DFT results

GdRuO3 (space group Cmcm); DFT-r2SCAN; magnetic moment: 0.00 μB per atom
Ge2 Te1 (space group P-3m1); r2SCAN+rVV10; heat of formation: 0.04 eV per atom
strontium cobalt oxide (SrCo₃O₆) (space group C2); r2SCAN+U; magnetic moment: 0.00 μB per atom
Fe3 In6 O18 V1 Zn2 (space group P-62m); r2SCAN+U; shear modulus: 71 GPa; E: 188 GPa
Bi1 F1 Ni1 O2 (space group Imma); DFT-HSE06; theoretical band gap: 2.87 eV
lithium iron fluoride (Li₂FeF₄) (space group P-42m); r2SCAN+U; heat of formation: -2.77 eV per atom
Ba2 F1 P1 (space group Pnma); DFT-r2SCAN; theoretical density: 4.00 g/cc; formation energy with respect to competing phases: 38 meV atom⁻¹; cohesive energy (E_coh): 4.39 eV per atom
Ge1 In2 O6 Sr1 (space group Iba2); DFT-r2SCAN; magnetic moment: 0.00 μB per atom
magnesium niobium silicide (MgNb₂Si) (space group P-1); DFT-r2SCAN; average volume per atom: 17.8 Å^3/atom
iron palladium arsenide (FePdAs) (space group P2₁/m); DFT-r2SCAN; theoretical band gap: 0.00 eV
MnNi₂Bi intermetallic (space group Pmna); r2SCAN+rVV10; maximum local magnetic moment: 3.52 Bohr magnetons; saturation magnetic polarisation J_s: 0.39 T; magnitude of the spin polarisation P at the Fermi energy: 17 %; energy advantage of parallel spin alignment over the best alternative arrangement: -90 meV per magnetic atom
Ca3Sc (space group P4/mmm); DFT-r2SCAN; theoretical density: 1.83 g/cc; formation energy with respect to competing phases: 199 meV atom⁻¹; cohesive energy (E_coh): 2.37 eV per atom; electronic density of states at the Fermi level N(E_F): 0.79 per eV per atom